DFT results

α-cristobalite SiO2(101) with 4.9 single silanols per nm², band of the bend of CH bonded to two C and Hf (the 7th highest in wavenumber of 7 such; 2 modes per cell) at the reacting site after the step O-H* + Hf(MeCp)2Me(OMe) → O-Hf(MeCp)Me(OMe)* + MeCpH, 1.6 nm² cell | r2SCAN+rVV10 (remark: such values missed their lab check in r2SCAN+rVV10; the product may have lower forms) | harmonic wavenumber of the band's lowest mode: 812 cm-1 | harmonic wavenumber of the band's highest mode: 825 cm-1
Ir(111)-(2×2)-O (fcc hollow, 1/4 ML), band of the Pt-C stretch of CH3 bonded to Pt (2 modes per cell) at the reacting site after the step Pt(MeCp)Me3 → C9H15Pt* + H* (Pt(MeCp)Me3 dissociates at a C-H bond of the ring's methyl), 1.0 nm² cell | r2SCAN+rVV10 (remark: such values missed their lab check in r2SCAN+rVV10; the product may have lower forms) | harmonic wavenumber of the band's lowest mode: 565 cm-1 | harmonic wavenumber of the band's highest mode: 581 cm-1
Al(111) (clean), band of the C-H stretch of CH bonded to two C and Ru (5 modes per cell) at the reacting site after the step RuCp2 → Ru(C5H5)* + C5H5*, 1.1 nm² cell | r2SCAN+rVV10 (remark: such values missed their lab check in r2SCAN+rVV10; the product may have lower forms) | harmonic wavenumber of the band's lowest mode: 3202 cm-1 | harmonic wavenumber of the band's highest mode: 3231 cm-1
Mo(110) (clean), band of the antisymmetric stretch of H bonded to Mo and Si (mixed with the symmetric stretch of H bonded to Mo and Si; 4 modes per cell) at the reacting site after the step Si2H6 → SiH3* + SiH3*, 1.1 nm² cell | r2SCAN+rVV10 (remark: such values missed their lab check in r2SCAN+rVV10; the product may have lower forms) | harmonic wavenumber of the band's lowest mode: 1002 cm-1 | harmonic wavenumber of the band's highest mode: 1009 cm-1
hydroxylated α-Al2O3(0001) surface with 15.3 bridging OH groups per nm², band of the antisymmetric Mo-O stretch of O bonded to two Al and Mo (mixed with the skeletal bend at Al bonded to six O; 2 modes per cell) at the reacting site after the step O-H* + (O)2MoF4* → (O)3MoF3* + HF (earlier: MoF6 binds at O-H and loses F as HF, then the grafted group loses F as HF to another O-H), 1.4 nm² cell | r2SCAN+rVV10 (remark: such values missed their lab check in r2SCAN+rVV10; the product may have lower forms; less sure, as it couples to atoms that were held) | harmonic wavenumber of the band's lowest mode: 734 cm-1 | harmonic wavenumber of the band's highest mode: 743 cm-1 | harmonic wavenumber (as seen by a field normal to the surface): 734 cm-1 | harmonic wavenumber (as seen by a field parallel to the surface): 740 cm-1